Task: estimate the DD-PBE0 result for NaYSe2 (P-3m1) (at the lattice parameters of NaInSe2).
Answer: computed Eg^dir 3.425 eV

Task: estimate the rev-vdW-DF2 result for Al2BPAs2 (P3m1) (at 9 GPa).
Answer: computed Eg^dir 0.641 eV

Task: estimate the HSE06+D3(BJ) result for ZrPt2S2Se4 (C2/m).
Answer: computed Eg^dir 1.130 eV, harmonic mean of the directional hole effective masses 0.390 mₑ, Hill-averaged shear modulus GH 29.54 GPa, aggregate Young's modulus Y (VRH) 73.99 GPa and Poisson's ratio (Voigt–Reuss–Hill average) 0.252

Task: estimate the HSE06 result for HfTiO4 (I4_1md).
Answer: computed Eg^dir 4.161 eV

Q: What does LDA give for Mg5ZnO6 (P-3m1) (at 10 GPa)?
A: The computed Eg^dir is 3.950 eV.

Task: estimate the HSE06 result for Rb2La2SSe3 (P3m1).
Answer: computed Eg^dir 3.472 eV and harmonic mean of the directional hole effective masses 0.772 mₑ

Q: What does DD-PBE0 give for cubic double perovskite Sr2AlTaO6 (at 8 GPa)?
A: The computed Eg^dir is 5.800 eV.

Q: What does HSE06 give for Ca3P2 (P-3m1)?
A: The computed Eg^dir is 2.477 eV.

Task: estimate the HSE06+D3 result for B2ClBr5 (Pm) (at 8 GPa).
Answer: computed Eg^dir 4.241 eV

Q: What does N12-SX give for MgCdZnO3 (P6_3mc)?
A: The computed Eg^dir is 2.199 eV.

Q: What does AM05 give for Ga2AlBAs4 (R3m)?
A: The computed Eg^dir is 0.153 eV.

Q: What does revTPSS give for Li3Ta2NbO9 (Cmmm)?
A: The computed Eg^dir is 2.442 eV.

Task: estimate the LDA result for SO2 (C2/c).
Answer: computed Eg^dir 1.759 eV

Q: What does B3PW91 give for Ca2SSe (P4/mmm)?
A: The computed Eg^dir is 3.602 eV.

Task: estimate the DD-RSH-CAM result for Na2PbI4 (Cmmm).
Answer: computed Eg^dir 4.605 eV

Task: estimate the evGW0@r2SCAN result for TiSiC2 (P-4m2) (ε_[001] = +2%, uniaxial).
Answer: computed Eg^dir 0.889 eV